{"compound": "Ru(0001) (clean surface)", "system": "reaction C2F3O2* → C2F3O* + O* at a full inhibitor layer of CF3COOH (bound by CF3COOH → C2O2F3* + ½ H2; 6.3 per nm²), surface cell area 1.57 nm²", "method": "transition-state theory on rev-vdW-DF2//r2SCAN+rVV10", "remark": "r2SCAN+rVV10 missed its lab check on layers' densities and losses", "Arrhenius E_a,fwd at 250 °C [eV]": 1.22, "250 °C rate constant in the forward direction, as log10(k/s⁻¹)": 1.4, "log10 of the forward turnover frequency in s⁻¹ at 250 °C, neglecting the reverse reaction": 1.4}
{"compound": "Ge (germanium)", "system": "Pt_{i}", "method": "DFT-r2SCAN", "distance between Pt and its nearest neighbor Ge in the 0 charge state [Å]": 2.45}
{"compound": "an N vacancy near the interface of SiO2 on the polar faces of GaN", "system": "1.3 Å into the GaN from interface 1, the Ga face, (0001), of GaN against SiO2, at a site bonded to 4 Ga", "method": "DFT-HSE06", "remark": "one site in one model", "total spin magnetic moment (q = -2) [Bohr magnetons]": 1, "R_min(Ga-Ga) across the vacancy (charge -2) [Å]": 2.56, "peak single-atom spin from Hirshfeld population analysis, on Ga, in the -2 charge state [Bohr magnetons]": 0.36}
{"compound": "InAs (F-43m) with S replacing 3.12% of the As atoms (5.6×10²⁰ cm⁻³)", "system": "periodic dopant array, charge state q = 0, cell fixed to the undoped r2SCAN+rVV10 lattice, no SOC", "method": "TASK on r2SCAN geometries", "remark": "the same calculation in HSE06 missed its lab check; the sampled k-points may miss some valleys", "E_F relative to the VB edge [eV]": 1.895, "increase in the optical gap ΔE_g,opt [eV]": 1.366, "electron Drude effective mass [m0]": 0.269, "Drude plasma frequency [eV]": 1.69}
{"compound": "near-interface Al_Si defect on a Si DB site (three N neighbors) in the SiO2/Si3N4 stack", "system": "2.0 Å deep in a-Si3N4, measured from interface 1", "method": "HISS", "remark": "one site in one model; shallow levels aren't counted; includes a wider rearrangement of the stack", "stable charge state at the a-Si3N4 VBM [e]": 2, "stable defect charge for the Fermi level at the bottom of the conduction band of amorphous Si3N4 [e]": -3}
{"compound": "gaseous Mo(CO)3", "system": "name: tricarbonylmolybdenum", "method": "ωB97M-V without VV10//ωB97X-D3(BJ)", "dipole moment μ [D]": 6.27}
{"compound": "amorphous InGaZnO4 of low density (5.53 g/cm³)", "system": "O atom (bonded to 2 In and 1 Ga; 2.56 Å from the defect) at interstitial H (charge +1; as a hydroxyl; nearest metals Zn at 2.3 Å, Zn at 2.4 Å, In at 2.5 Å, Ga at 2.7 Å and Ga at 3.4 Å)", "method": "LAK on r2SCAN geometries", "remark": "such values missed their lab check; a learned potential made the glass", "¹⁷O quadrupole coupling constant (C_Q) [MHz]": 4.11}
{"compound": "MgO (magnesium monoxide)", "system": "K_{i}, chemical potentials referenced to the elemental phases", "method": "r2SCAN with HSE06 band edges", "remark": "a lower state may be missing; not checked against measurements", "formation energy with the Fermi level at midgap [eV]": 9.70, "equilibrium charge state for a mid-gap Fermi level [e]": 1}